{"compound": "MgOs3B4", "space_group": "Cmcm", "system": "positive charge carriers (holes)", "method": "r2SCAN + SOC", "remark": "The undoped crystal's own electrons and holes change the coefficient by 10 μV/K or more up to 10²¹ per cm³ at 300 K, up to 10²¹ at 600 K and up to 10²¹ at 900 K, and the second set's often at heavier doping and lower temperature too. Those values, of which some even have their sign reversed, hang on the overlap, and on giving electrons and holes the same relaxation time. r2SCAN can close a real gap. HSE06 gives these bands no gap", "Seebeck coefficient at 600 K (doping 1e+20 per cm³) [μV/K]": 0, "Seebeck coefficient at 600 K (doping 1e+21 per cm³) [μV/K]": -4}
{"compound": "CuRhF6", "space_group": "R-3", "system": "for T = 600 K", "method": "r2SCAN", "frequency below which heat is carried (50%) [cm-1]": 77, "frequency below which heat is carried (90%) [cm-1]": 179}
{"compound": "In4GeS4", "space_group": "Pa-3", "system": "positive charge carriers (holes)", "method": "r2SCAN + SOC", "Seebeck coefficient at 300 K (doping 1e+21 per cm³) [μV/K]": 46}
{"compound": "alpha-GeTe", "space_group": "R3m", "method": "r2SCAN+rVV10, Reuss's bound at 300 K", "bulk modulus [GPa]": 31, "measured": "bulk modulus 49.9 GPa"}